DFT results

otherwise H-covered Si(001)-2×1, reaction SiCl4(g) → SiCl3* + Cl* (dissociative adsorption; SiCl3 goes to the Ge atom and Cl to the Si atom) at neighbouring atoms of two dimers in one row (bare Si and bare Ge), 2.36 nm² cell
functional: RPBE//r2SCAN+rVV10
remark: not checked against measurements
adsorption energy before reaction, E(adsorbed) − E(separated): 0.20 eV
energy change on going from the separated reactants to the product: -1.60 eV

OH-covered amorphous SiO$_2$ (4.1 nm⁻²), etch step (*O)3Si(OH) + HCl(g) → (*O)3SiCl + H2O(g) (HCl replacing OH), initial first coordination shell of one Si: four O neighbors at 1.60, 1.63, 1.64, 1.64 Å, in-plane cell area 1.45 nm²
functional: rev-vdW-DF2//r2SCAN+rVV10
remark: not checked against measurements; one patch of a glass that a learned potential made; one site of one small amorphous model; the surface is metastable, as it has a lower form
E$_{ads}$ of the reactant prior to reaction (more negative = stronger binding): -0.33 eV
energy of reaction between the separated reactants and the separated products: 0.22 eV
overall reaction energy at the most favorable site found, separated reactants to separated products: 0.17 eV
energy of the adsorbed products relative to the separated reactants, before desorption: 0.14 eV
desorption energy of the volatile product: 0.08 eV

H-covered Si(001)-2×1, strained by −3.0% in its plane, reaction Ge2H6(g) + H* → GeH3* + GeH4(g) (exchange with a surface group; the two bonds swap partners) at a surface Si atom, 2.22 nm² cell
functional: ωB97M-V//r2SCAN+rVV10
remark: not checked against measurements
adsorption energy before reaction, E(adsorbed) − E(separated): -0.43 eV
E(separated products) − E(separated reactants): -0.16 eV
E(adsorbed products) − E(separated reactants), before desorption: -0.40 eV
desorption energy of the gas-phase product: 0.24 eV